Calculated properties

Crystal	Symmetry	Method	Remark	Energy of mixing from La2Zn6Ge3 and La2Zn6Sn3 in the P-62m structure [meV/atom]
Sn2Zn6La2Ge	Amm2, no. 38	LAK	doubtful: it includes the strain energy of another functional's geometry	8.748